DFT results

r2SCAN ΔSCF on r2SCAN+rVV10 geometries predicts that a surface Rh atom (bonded to H and 9 Rh; level with the adsorbate-free surface's top heavy atom; one of 7 alike) beside the adsorbed product of the step SiH3* → SiH2* + H* (earlier: SiH4 dissociates at its bond to H) on bare Rh(111) (coverage 1.01 per nm²) (remark: its lab check passed, but had no case like this; two H had left the Si atom beforehand, which the equation doesn't show; the product may have lower forms) has a binding energy of the Rh 3d5/2 photoemission line (zero at the Fermi level, calibrated using one measured line) of 306.85 eV, a rhodium 3d5/2 core-electron binding energy shift (ΔCEBE) from the same level in the substrate of -0.37 eV, a Rh 3d5/2 initial-state shift vs. the substrate line of -0.43 eV and a Rh 3d5/2 core-level shift from the substrate line (final-state part only) of 0.06 eV.